First-principles data

Crystal	Space group	Case	Functional	Remark	Result
OH⁻-mediated Si–O bond scission in the SiO2 model cluster Si(OH)3-OSi(OH)3 in water	-	no further explicit waters, etchant at 1 mol/L, associative path	DLPNO-CCSD(T)/CBS//B3LYP-D4 plus ωB97M-V/SMD solvation	this method missed its lab check; with so few waters the separated reactants lie too high, so the etchant seems too reactive	Gibbs free energy of activation ΔG‡ at 25 °C for the greatest climb from the reactants or any previously reached minimum 41.3 kJ mol⁻¹; common logarithm of the transition-state theory (TST) rate per bond per second in 1 molar etchant at 25 °C 5.6
amorphous SiO2 with a surface OH density of 4.1 nm⁻²	-	etch step (*O)2SiF2 + HF(g) + iPrOH(g) → (*O)SiF3 + *OH + CH3(CH(CH3)(OH))(g) (HF breaking the Si-O back bond, with iPrOH as the proton's relay; once the site has reacted with 1 HF), 1.45 nm² slab cell, reaction at the Si with starting bonds of 1.57 and 1.58 Å to F and 1.60 and 1.61 Å to O, of which the 1.61 Å one is cleaved	HSE06-D3(BJ)//r²SCAN+rVV10 with a CCSD(T) cluster correction	not checked against measurements; one patch of a glass that a learned potential made; one site of one small amorphous model; the surface is metastable, as it has a lower form	coadsorption energy E_coads of both reactant molecules (negative = bound) -1.39 eV; reaction energy from separated reactants to separated products -0.55 eV; reaction energy from separated reactants to adsorbed products -1.23 eV; E_des of the gaseous product 0.67 eV
W(CH3NCH2)(N(CH3)2) adsorbed on Si-terminated tetragonal WSi2(112)	-	-	r²SCAN+rVV10//rev-vdW-DF2	the same calculation in rev-vdW-DF2 missed its lab check	formation energy w.r.t. W(s) + CH4(g) + NH3(g) + H2(g) 2.58 eV
reaction Ni(cyclo[C(CHCH3)CHCHCHCH])(EtCp)* → Ni(EtCp)* + cyclo[C(CHCH3)CHCHCHCH]* on Ni(111)	-	-	RPBE//rev-vdW-DF2	-	reaction barrier measured from the adsorbed reactant 0.09 eV
amorphous Si3N4 with 4.3 NH2 and 4.3 NH per nm²	-	N atom (in C6H18HfN3; bonded to 2 C and Hf; N-C 1.45 Å, N-Hf 2.07 Å) of the adsorbed product of the step N-H* + Hf(NMe2)4 → N-Hf(NMe2)3* + HNMe2, coverage 0.86 per nm²	r²SCAN ΔSCF on r²SCAN+rVV10 geometries	its lab check passed, but had no case like this; one small patch, and a learned potential made the glass; the surface is metastable, as it has a lower form; the product may have lower forms	N 1s binding energy (referenced to the vacuum level of the adsorbate-free surface, calibrated to one measured line) 401.87 eV; N 1s core-level shift with respect to the substrate line 0.85 eV; initial-state contribution to the N 1s core-level shift relative to the substrate peak 0.59 eV; final-state component of the N 1s CLS (referenced to the substrate line) 0.26 eV
wurtzite GaN with Sc on 33.3% of the cation sites	-	(0001) film at -3% biaxial strain, one quasi-random Ga32Sc16N48 cell	r²SCAN+rVV10	-	effective CN of Ga 4.0; mean bond length around Ga 1.938 Å; effective CN of Sc 4.0; mean bond length around Sc 2.053 Å; effective CN of N 3.9; mean bond length around N 1.968 Å
monoclinic HfO2	P21/c	N on O's site, on the O site with 3 Hf neighbours at a mean 2.08 Å, net spin 0 μB at charge +5 and 1 μB at charge +4	DFT (r2SCAN)	it has rearranged away from the named sites; a lower electronic state was found; an unsure charge correction; one charge would lose its carrier to a band; the host also self-traps holes; such barriers missed their lab check, and real ones can be far lower	Eb,p (classical, CC diagram, q = +4 before capture) 0.40 eV; Marcus barrier for hole capture in charge state +4 0.38 eV
InGaZnO4 (amorphous, low density, 5.53 g/cm³)	-	Ga atom (bonded to 4 O; 3.14 Å from the defect) at interstitial H (charge -1; as H on metal; nearest metals Ga at 1.6 Å, Zn at 1.7 Å, Ga at 3.1 Å, Ga at 3.1 Å and Ga at 3.1 Å)	DFT (r2SCAN)	not checked against measurements; a learned potential made the glass; usually not the lowest form at this charge; without the cell's charged background, about 0.2 eV higher per unit of positive charge; with the core hole its sign may differ	initial-state gallium 1s core-electron binding energy minus its mean value in the film without defects 0.07 eV; Ga 1s binding energy shift without final-state effects, relative to the same atom in the absence of the defect -0.04 eV
second transition state in the aqueous cleavage of the Si-F bond of Si(SiH3)3-F (a cluster model of silicon after a halogen's etch) by OH⁻	-	no further explicit waters, etchant at 1 mol/L, associative path; at this point: Si-F breaks	B3LYP-D4/C-PCM	-	r(Si–F_leaving) 2.357 Å; magnitude of the imaginary wavenumber 125 cm^-1
Lu,Nb-codoped polar orthorhombic ZrO2 (Pca2₁) with 3.12% Lu and 3.12% Nb on the cation sites	-	no applied stress, one SQS realization with cell contents Zr30LuNbO64	DFT (PBEsol)	not checked against measurements	ε∞ (mean) 5.55
Si substituting for Cu at the coincidence interface of Al-terminated θ-CuAl2(001) with O-terminated α-quartz SiO2(0001)	-	substituting on the most compressed Cu site, one solute atom per 1.08 nm², matched at 3:5 surface cells, rotated by 15°, SiO2 strained by 3.5% and -0.4%	DFT (r2SCAN)	not checked against measurements; an idealized interface, with no sites tried inside the SiO2; the partner has distorted	ΔE_seg from a substitutional site in bulk CuAl2 (negative = attractive) 0.13 eV
reaction CH3NCH2* + O* → CH3NCH* + OH* on the Mo(110) surface	-	-	rev-vdW-DF2	a lower path, on which other bonds change too, may exist	C-H separation at the saddle point for the dissociating bond 1.54 Å; forming H-O bond distance at the TS 1.22 Å; transition-state imaginary-mode wavenumber with immobile slab atoms, sign dropped 1385 cm^-1; net atomic Bader charges summed over the adsorbate in the transition state -1.74 e; zero-point energy contribution to the forward activation barrier -0.10 eV